Calculations on Fe₂NiPt (space group P4/mmm, no. 123) with r2SCAN yield a net magnetic moment μ of 1.78 μB/atom.
Calculations on Zn₂(CO₃)S (space group Pna2₁, no. 33) with r2SCAN+rVV10 yield a theoretical smallest direct band-gap energy Eg,dir of 3.91 eV.
Calculations on Co₂IrO₆ (space group P3̄1m, no. 162) with r2SCAN+rVV10 yield a net magnetic moment μ of 0.00 μB/atom.
Calculations on MnF₆ (space group P1̄, no. 2) with G0W0 from HSE06 yield a spin-conserving Eg^dir (G0W0/HSE06) of 3.85 eV, a spin splitting of the conduction band edge (HSE06+G0W0) of 1.49 eV, an Eg (G0W0/HSE06) of 3.79 eV and a splitting between majority- and minority-spin valence band edges in HSE06-based G0W0 of 0.33 eV.
Calculations on FeCo2Ga4 (space group P4/mmm) with r2SCAN yield a volumetric mass density of 8.13 g/cm³, an energy relative to the most stable decomposition products of 53 meV/atom, a cohesive energy of 3.78 eV per atom and a density of states at the Fermi level of 0.29 per eV per atom.
Calculations on Mn₂GaSi (space group P3̄1m, no. 162) with r2SCAN yield a net magnetic moment μ of 1.44 μB/atom.
Calculations on La2ZrO5 (space group Pmmn) with r2SCAN yield a theoretical E_gap of 3.55 eV.
Calculations on Ti₂Fe₂Co₂SnGe (space group P4̄m2, no. 115) with r2SCAN yield a rigidity modulus of 101 GPa and an E-modulus of 251 GPa.
With r2SCAN, we obtain for a (221) slab of NaBa₂B₁₇C (space group Cm, no. 8) (remark: may be polar) a surface energy γ of 1.84 J/m^2.
With r2SCAN, we obtain for Mo₂FeAl₈ (space group C2/m, no. 12) a volumetric mass density of 4.78 g/cm³, an energy relative to the most stable decomposition products of 48 meV/atom, a cohesive energy of 4.34 eV per atom and a density of states at the Fermi level of 0.10 per eV per atom.
With r2SCAN+rVV10, we obtain for Ca₃RhBi₃ (space group Pmn2₁, no. 31) a volumetric mass density of 7.11 g/cm³, an energy relative to the most stable decomposition products of 55 meV/atom, a cohesive energy of 3.66 eV per atom and a density of states at the Fermi level of 0.31 per eV per atom.
Calculations on Nb₄SiC₃ (space group P6₃/mmc, no. 194) with r2SCAN yield a volumetric mass density of 7.19 g/cm³, an energy relative to the most stable decomposition products of 57 meV/atom, a cohesive energy of 7.27 eV per atom and a density of states at the Fermi level of 0.45 per eV per atom.